LAK gives NaZn4As3 (space group R-3m) (+1.6% uniaxial strain along [11-20]) a calculated bandgap energy of 0.4 eV.
B3LYP gives Ag1 Sb1 Se1 (space group Pnma) (+0.8% uniaxial strain along [001]) (remark: doubtful: the run may have ended in a false, metastable or unconverged electronic or spin state) a calculated bandgap energy of 0.3 eV.
optB88-vdW predicts that TiWAlC (space group P-3m1) has a calculated bandgap energy of 0.0 eV.
r2SCAN meta-GGA predicts that Br4 Cl2 Ru1 Tl2 (space group C2/m) (-1.5% biaxial strain in the (010) plane) has a calculated bandgap energy of 0.0 eV.
SCAN gives Ca1 O6 Rh2 (space group P-31m) a calculated bandgap energy of 0.0 eV.
HSE06 hybrid DFT predicts that a two-dimensional (2D) nanosheet of Mg1 S1 Se1 Sn1 has a calculated bandgap energy of 2.2 eV.
DFT-LDA predicts that Co4 Sc3 Ta1 (space group P4/mmm) (+1% biaxial strain in the (001) plane) has a calculated bandgap energy of 0.0 eV.
HSE06 hybrid DFT gives Ag5 Cl1 Se2 (space group C2/m) (+2.4% biaxial strain in the (001) plane) a calculated bandgap energy of 1.4 eV.